{"compound": "hexagonal Hf5Sn4", "space_group": "P6_3/mcm", "system": "neutral V_Hf (7-fold site), supercell size: 36 atoms", "method": "OFR2", "DOS near EF (about ±0.4 eV) [states/eV per atom]": 0.606}
{"compound": "orthorhombic Au4Ga3Y2Zn", "space_group": "C222", "method": "HSE", "DOS near EF (about ±0.4 eV) [states/eV per atom]": 0.388}
{"compound": "hexagonal tantalum disilicide", "system": "Li_Si, doped with 16.7% lithium", "method": "r²SCAN", "DOS near EF (about ±0.4 eV) [states/eV per atom]": 0.463}
{"compound": "monoclinic N6TiVW4", "space_group": "Pm", "system": "neutral C_i, supercell size: 24 atoms", "method": "rev-vdW-DF2", "DOS near EF (about ±0.4 eV) [states/eV per atom]": 0.380}